Formula; Case; Functional; Remark; Bader charge of the reacting Si atom at the transition state [e]; Bader charge of the reacting O atom at the transition state [e]; Bader charge of the reacting Mo atom at the transition state [e]; Bader charge of the reacting F atom at the transition state [e]
amorphous SiO2 with 4.1 OH per nm²; "reaction MoF6 → MoF5* + F* at a full inhibitor layer of bis(dimethylamino)dimethylsilane (bound by SiMe2(NMe2)2 + H* → SiC4H12N* + C2H7N; 2.1 per nm²), 1.45 nm² cell"; r2SCAN+rVV10; "one patch of a glass that a learned potential made; the slab has a lower form"; 3.34; -1.13; 3.12; -0.82